Crystal	Case	Method	Remark	Result
N-substituted SrZrO3 perovskite (2 N replacing O, 1 O vacancy, 8-f.u. cell)	stress-free P1 cell, most stable ordering found, pseudocubic frame with a ≤ b ≤ c	PBEsol on r2SCAN+rVV10 geometries	not checked against measurements	mean Born effective charge Z*_aa of Sr 2.44 e; mean Born effective charge Z*_bb of Sr 2.49 e; mean Born effective charge Z*_cc of Sr 2.53 e; mean Born effective charge Z*_aa of Zr 5.67 e; mean Born effective charge Z*_bb of Zr 5.33 e; mean Born effective charge Z*_cc of Zr 5.84 e
perovskite SrZrO3 with 1 Mg for Zr and 2 La for Sr in 8 formula units	lowest arrangement found, stress-free, space group P1, pseudocubic axes a ≤ b ≤ c	PBEsol on r2SCAN+rVV10 geometries	not checked against measurements	mean Born effective charge Z*_aa of Sr 2.52 e; mean Born effective charge Z*_bb of Sr 2.58 e; mean Born effective charge Z*_cc of Sr 2.52 e; mean Born effective charge Z*_aa of La 3.82 e; mean Born effective charge Z*_bb of La 4.01 e; mean Born effective charge Z*_cc of La 4.33 e
Zr-substituted SrZrO3 perovskite (1 Zr replacing Sr, 1 Sr vacancy, 8-f.u. cell)	minimum-energy configuration among those tried, full stress relaxation, space group 25, pseudocubic axes a ≤ b ≤ c	PBEsol on r2SCAN+rVV10 geometries	not checked against measurements	mean Born effective charge Z*_aa of Sr 2.37 e; mean Born effective charge Z*_bb of Sr 2.52 e; mean Born effective charge Z*_cc of Sr 2.66 e; mean Born effective charge Z*_aa of Zr 5.98 e; mean Born effective charge Z*_bb of Zr 5.57 e; mean Born effective charge Z*_cc of Zr 5.44 e